DFT-r2SCAN gives Zr2MoPt in P4/mmm an average interband ε₂ between 800 and 2500 nm of 45.

DFT-r2SCAN gives CeRuSi in P4/nmm an average interband ε₂ between 800 and 2500 nm of 28.

DFT-r2SCAN predicts that Y2CBi in R-3m has an average interband ε₂ between 800 and 2500 nm of 20.

DFT-r2SCAN gives Mg4Pt2GaAl in P-6m2 an average interband ε₂ between 800 and 2500 nm of 14.